Simulation summary

| Compound | Symmetry | System | Functional | Result | expt. |
|---|---|---|---|---|---|
| LaYCN2O2 | P3m1 | - | HSE | calculated energy gap 5.16 eV | - |
| beta-BeO | - | (110) plane strained biaxially by +1.5% | r²SCAN+D3(BJ) | calculated lowest direct band-gap energy E_dir 7.945 eV | unstrained BeO (bromellite, P63mc): band gap = 10.2 eV |
| BP | P63/mmc | - | HSE | DOS within ~0.2 eV of EF 0.223 states/eV per atom; Fermi velocity averaged over the Fermi surface 12.15 10⁵ m/s | - |
| MgHg3Zn2S2Se4 | P1 | - | r²SCAN+D4 | CBM effective mass 0.08 m0 | - |
| CsRhSe2 | R-3m | - | PET-OMat-S (machine-learned potential) | lowest zone-center optical phonon frequency (negative if imaginary) 51.02 cm⁻¹; directionally averaged lattice thermal conductivity κL at room temperature 2.494 W/(m K); lattice thermal conductivity perpendicular to the c axis at room temperature 3.146 W/(m K); lattice thermal conductivity κL along c at room temperature 1.189 W/(m K); mean phonon thermal conductivity κph at room temperature, excluding phonon-isotope scattering 2.512 W/(m K) | - |
| VHfCN | I-4m2 | using the TiHfCN cell parameters | GGA-PBEsol | calculated energy gap 0.00 eV | - |
| Mg2Cd3S4Se | Imm2 | - | GGA-PBEsol | lowest zone-center optical phonon frequency (negative if imaginary) 38.66 cm⁻¹; mean electronic dielectric constant ε∞ 5.483; zero-frequency electronic refractive index (directional average) 2.341 | - |
| BaCaNb2B8 | Immm | - | GGA-PBEsol | DOS within ~0.4 eV of EF 0.271 states/eV per atom; isotropic shear modulus μ (Hill approximation) 158.0 GPa; E_Hill 364.7 GPa; maximum zone-centre phonon frequency ω_max of the modelled cell 809.5 cm⁻¹; ΔE_mix vs. P6/mmm CaNbB4 and P6/mmm BaNbB4 45.79 meV/atom; Hill-averaged Poisson ratio 0.154 | - |
| B3N2P | Imm2 | (100) plane strained biaxially by -1.5% | PET-MAD-S 1.6 (machine-learned potential) | directionally averaged lattice thermal conductivity κL at room temperature 150.3 W/(m K); mean phonon thermal conductivity κph at room temperature, excluding phonon-isotope scattering 166.5 W/(m K) | - |
| Fe2AlSi | P4/mmm | (100) plane strained biaxially by -1.2% | GGA-PBEsol | mean atomic volume 10.6 Å3/atom | - |
| CsK2I3 | P-3m1 | - | PET-OMAD-S (machine-learned potential) | formation enthalpy -1.61 eV atom⁻¹ | - |
| AgCuSc2Se4 | I-42m | - | r²SCAN+D3(BJ)-ATM | CBM effective mass 1.69 m0 | - |